DFT results

Calculations on orthorhombic Mg₂NbO₂F₃ in Pnma, no. 62 with r²SCAN yield a shear elastic modulus of 74 GPa and a tensile modulus of 185 GPa.
Calculations on orthorhombic CaSb₂S₄ in Pnma, no. 62 with r2SCAN+rVV10 yield a compression modulus of 31 GPa.
Calculations on a (001)-oriented surface of triclinic Si₃B₄O₁₂ in P1, no. 1 with r2SCAN+rVV10 yield a surface energy per unit area of 0.76 J m⁻².
Calculations on rhombohedral Ba₃CaCe₃ThAs₈ in R-3m, no. 166 (temperature: 600, bands: hse06, carriers: holes, doping: 19) with strained cells' stresses (r2SCAN+rVV10) yield a longitudinal modulus used as AMSET input of 106 GPa.
Experimentally, CuAl2 (I4/mcm) has a formation enthalpy of -9.75 kcal/mol (298 K). Calculations on fluorite-type CuAl₂ with GGA-PBEsol yield a ΔHf of -0.18 eV atom⁻¹.
Calculations on tetragonal B₂AsP in P-4m2, no. 115 (temperature: 300) with Boltzmann equation in PET-MAD, on a structure that the potential relaxed and DFT didn't yield a coherence fraction κC/κL at 300 K (MLIP, BTE) of 0.04 %, a fraction of the scattering of heat-carrying phonons arising from four-phonon (4ph) processes at 300 K in a Boltzmann transport calculation with a machine learning interatomic potential (MLIP) of 4.0 %, a Λ at κ_cum/κL = 0.5 (MLP-based phonon BTE, 300 K) of 717.0 nm, a lattice thermal conductivity along the a axis at 300 K from the Boltzmann transport equation with a machine learning interatomic potential of 393.80 W m-1 K-1, a b-axis lattice thermal conductivity at 300 K (machine-learned interatomic potential, phonon BTE) of 393.80 W m-1 K-1 and a κph ∥ c (300 K, BTE, ML potential) of 303.75 W m-1 K-1.
Calculations on a (110)-oriented surface of orthorhombic OsGaAl in Fdd2, no. 43 with r²SCAN yield a surface energy per unit area of 2.13 J m⁻².
With r²SCAN, we obtain for a (001)-oriented surface of monoclinic Si₁₈BC₁₆N in Pm, no. 6 a surface energy per unit area of 2.66 J m⁻².
With r2SCAN+rVV10, we obtain for orthorhombic K₂MgAu₂ in Immm, no. 71 an intermediate-to-maximum principal plasma frequency ratio of 0.86, a solar absorption efficiency of a flat surface of 35 %, a visible light transmittance of a film 10 nm thick of 64 %, a quasi-static Q_LSPR (−ε1/ε2) at 633 nm of 1.88, a power reflection coefficient at 633 nm of 60 % and a reflectivity difference ΔR between polarisations at λ = 633 nm of 70 points.
Calculations on pseudolyonsite (Cu₃V₂O₈) with r2SCAN+U yield a ΔHf of -1.64 eV atom⁻¹.
With r²SCAN, we obtain for a (010)-oriented surface of monoclinic HfGeBr₄Cl₂ in Cm, no. 8 a surface energy per unit area of 0.02 J m⁻².
Calculations on ZrCoAs in F-43m with r²SCAN yield a volume of 16.3 Å³/atom.
With the Boltzmann equation for a metal (on r2SCAN's electron-phonon coupling, with PBEsol's spin-orbit correction), we obtain for orthorhombic Ta₆GaAl₃ in Amm2, no. 38 (spin-orbit: if heavy) a ρph(300 K) from r2SCAN with any SOC correction of 18.23 uOhm cm, a ρph(300 K) along the best-conducting direction (r2SCAN, SOC-corrected where applicable) of 9.80 uOhm cm, a maximum-to-minimum directional resistivity ratio from r2SCAN with any spin-orbit coupling correction of 3.29, a conduction-electron mean free path at 300 K calculated with r2SCAN plus any correction for spin-orbit interaction of 12.0 nm, a τ_Drude (300 K, r2SCAN, SOC-corrected where applicable) of 21.3 fs and a r2SCAN resistivity of a square wire of width 8 nm at 300 K, including any spin-orbit correction of 19.6 uOhm cm.
Calculations on CoPt2 in P-3m1 with r²SCAN yield a density ρ of 17.56 g/cc, a formation energy ΔEcp relative to the most competing phases of 41 meV atom⁻¹, an atomisation energy per atom of 5.48 eV atom⁻¹ and a DOS at the Fermi level of 0.84 per eV per atom.
Calculations on tetragonal Cd₂SeS in P-4m2, no. 115 (temperature: 300) with Boltzmann equation in r2SCAN yield an isotropic average of the lattice thermal conductivity tensor at 300 K (Boltzmann transport, r2SCAN meta-GGA) of 8.97 W m-1 K-1, a smallest principal value of the lattice thermal conductivity tensor at 300 K from the Boltzmann transport equation with r²SCAN of 8.84 W m-1 K-1, a highest-to-lowest directional ratio of lattice thermal conductivity κl at 300 K obtained by solving the BTE with r2SCAN force constants of 1.02, a mean relative phonon linewidth at 300 K (r2SCAN) of 2.3 % and a proportion of κL due to wave-like phonon tunnelling at 300 K (Boltzmann equation, r2SCAN) of 0.62 %.
With SCAN, we obtain for cubic ScRh₃C in Pm-3m, no. 221 a total magnetic moment per atom of 0.00 μB/atom.